First-principles data

## In₂LiRh in Fm3̄m
DFT-PBEsol results
C44: 72.54 GPa
ν_VRH: 0.322
longitudinal sound velocity vl (polycrystalline): 4.361 km s⁻¹
polycrystalline transverse sound velocity: 2.233 km s⁻¹
Debye temperature from elastic constants: 292.0 K